First-principles data

Within HSE06@PBE, a freestanding sheet of BiBr3 (C2/m) (1 monolayer) is found to have a calculated band gap of 3.76 eV.
W2V2S5Te3 (Cm) was studied in PET-OMat-S (machine-learned potential) (remark: doubtful: it includes the strain energy of another functional's geometry), where its heat of formation equals -0.58 eV/atom.
Ti substituting for Hf in HfTa4C5 (R-3m) (1 in 4) was studied in PBEsol, where its ΔE_sub equals 0.22 eV.
A freestanding sheet of Si2AsP was studied in LDA (remark: doubtful), where its ionisation energy equals 5.95 eV.
Within PBE+D3(BJ), a freestanding sheet of LaYGeI2 (R3m) (1 monolayer) is found to have a calculated minimum direct band gap of 0.437 eV.
The (0001) surface of dhcp La (P63/mmc) (9.1 Å film) was studied in revPBE (remark: doubtful: it includes the strain energy of another functional's geometry), where its surface energy σ equals 0.66 J m⁻².
Within PBE, the (001) facet of cubic ScN (8.9 Å thick film) (remark: doubtful: it includes the strain energy of another functional's geometry) is found to have a surface energy σ of 1.16 J m⁻².
Within r²SCAN, the (010) facet of TaNbN2 (Imm2) (8.6 Å thick film) (remark: doubtful: it includes the strain energy of another functional's geometry) is found to have a surface energy σ of 3.42 J m⁻².
Within PBE, the (100) facet of Nb4CN2 (I-4m2) (10.9 Å thick film) is found to have a work function of 3.11 eV.
Si5GeN8 (I-4) was studied in PBEsol, where its highest phonon frequency at q = 0 for the cell used in the calculation equals 934.8 cm⁻¹ and its energy of mixing ΔE_mix (reference states: Si3N4 and Ge3N4, both in space group I-43d) equals 3.617 meV atom⁻¹.
Within PBE, CuInTe2 (C2/m) is found to have a cell parameter a of 7.161 Å, a b lattice parameter of 4.158 Å, a unit-cell edge length c of 7.223 Å, a ρ of 7.088 g/cm³, a mean nearest-neighbor separation of 2.853 Å and a cell angle beta (conventional cell) of 109.2 °. In experiments on CuInTe2 (chalcopyrite, I-42d), the density is 6.1 g/cm³.
PdNiGe (P4/nmm) was studied in PW91, where its mean density of states in a window of roughly ±0.2 eV centred on E_F equals 0.165 states/eV per atom.
The (001) facet of rock-salt MgO (8.5 Å thick film) was studied in r²SCAN, where its ionisation energy equals 5.49 eV. Experimentally, MgO (Fm-3m) has an ionisation energy of 6.7 eV (MIES).
rhombohedral Sb (R-3m) (with -1% equibiaxial strain applied parallel to (0001)) was studied in LDA (remark: doubtful), where its mean density of states in a window of roughly ±0.4 eV centred on E_F equals 0.215 states/eV per atom.
Within PBE, zinc-blende CdSe (F-43m) is found to have a G_VRH of 14.00 GPa, a Young's modulus (Voigt–Reuss–Hill average) of 38.05 GPa, a C11 of 55.44 GPa, a C12 of 39.71 GPa, a C44 of 20.59 GPa and a Poisson's ratio (Voigt–Reuss–Hill average) of 0.359. Experiment gives CdSe (F-43m) a Young's modulus of 53 GPa (film, on GaSb (211)B substrate, nanoindentation). Experiment gives CdSe (P63mc) a shear modulus of 15.3 GPa and a Poisson's ratio of 0.37.
Indium on the zinc site in MgZnSiO4 (I212121) (1 out of 4) was studied in PW91 (remark: doubtful: it includes the strain energy of another functional's geometry), where its ΔE_sub equals 1.91 eV.